hafnium dioxide (HfO2) (space group Pca2_1) by MACE-MPA-0 (machine-learned potential) => energy relative to the P42/nmc structure -22.08 meV/atom
Ga2BAs3 (space group Imm2), under biaxial strain of -1% in the (010) plane by MACE-MPA-0 (machine-learned potential) => lowest optical phonon at the zone centre (negative if imaginary) 80.00 cm⁻¹
Al3GaAs4 (space group P-43m) by revPBE+D3(BJ) => volume 22.3 Å³/atom
Cr6CdGe (space group Pm-3), +1.6% biaxial strain in the (001) plane by DFT (PBEsol) => calculated band gap 0.00 eV
LiAuO (space group Fddd), -1.5% axial strain in the [100] direction by HSE06@PBE => calculated band gap 1.41 eV
Ge2SSe, sheet, +1% biaxial strain in its plane by DFT (PBEsol) (remark: doubtful) => electron effective mass 0.20 m_e
Y2PdO4 (space group I4/mmm) by MACE-MPA-0 (machine-learned potential) => shear modulus (Hill average) 47.96 GPa, Young's modulus (Hill average) 130.3 GPa, elastic constant C11 305.3 GPa, elastic constant C12 168.5 GPa, elastic constant C13 63.13 GPa, elastic constant C33 228.3 GPa
SnSi9 (space group I-4m2), +1% axial strain in the [001] direction by PET-MAD-S 1.6 (machine-learned potential) (remark: without LO-TO splitting) => highest zone-center phonon 496 cm-1
CuAgAl2Se4 (space group I-4) by DFT (PBEsol) => volume 22.7 Å³/atom
Pt5Ni3 (space group Cmm2) by MACE-MPA-0 (machine-learned potential) => bulk modulus 230 GPa
W4S3Se5 (space group P3m1), P3m1 chemical order, 15% hetero-pairs by PBE+D3(BJ) => volume 18.9 Å³/atom
HgBiO2 (space group P4mm), P = 2 GPa by DFT (PBE) => density of states within about 0.2 eV of the Fermi level 1.030 states/eV per atom, mean Fermi velocity 1.533 10⁵ m/s
Mg2Zn3O5 (space group R3m), uniaxially strained by -3% along [0001], zero transverse strain by rigid-ion Morse (force field) => energy relative to the unstrained cell 7.451 meV/atom, uniaxial stress, positive in tension -6.729 GPa
AgCrGe2O6 (space group C2/c) by PBE+U => lattice constant a 10.21 Å, lattice constant b 9.103 Å, lattice constant c 5.602 Å, β of the conventional cell 108.0 °
WOTe (space group P-6m2), at the lattice parameters of WOSe by DFT (r2SCAN) => density of states within about 0.2 eV of the Fermi level 0.366 states/eV per atom
Cs2SnI6 (space group Fm-3m), -1.5% uniaxial strain along [111] by HSE06@PBE => calculated smallest direct gap 0.933 eV
Li2Ca (space group Fd-3m) by vdW-DF-cx => density of states within about 0.2 eV of the Fermi level 0.852 states/eV per atom
ScAl3N4 (space group Pmm2), at the lattice parameters of GaAl3N4 by PET-MAD-S 1.6 (machine-learned potential) (remark: without LO-TO splitting) => highest zone-center phonon 825 cm-1
8H-zinc(II) sulfide, +4.5% axial strain in the [0001] direction by DFT (r2SCAN) => energy relative to the unstrained cell 15.17 meV/atom, uniaxial stress, positive in tension 5.537 GPa
KBiSn2O6 (space group Amm2), uniaxially strained by +2% along [010], zero transverse strain by DFT-LDA => calculated band gap 0.41 eV
Mn3ZnN (space group Pm-3m) by DFT (PBE) (remark: not the ground state) => density of states within about 0.2 eV of the Fermi level 0.839 states/eV per atom, spin polarisation near the Fermi level -21.83 %, largest spin moment on one atom 1.438 μB [measured: ordered moment = 0.617 μB (cubic, for Mn, 4.2 K, Mn I site)]
Ga4N3P (space group P3m1), under biaxial strain of -4.5% in the (10-10) plane by LAK => density of states within about 0.2 eV of the Fermi level 0.032 states/eV per atom
Ti4CN3 (space group Pmmm) by DFT-LDA => longest distance from C to its first shell of neighbours 2.093 Å
Hf2Zr3VN6 (space group C2), -3% axial strain in the [010] direction by r2SCAN+SOC => density of states within about 0.4 eV of the Fermi level 0.361 states/eV per atom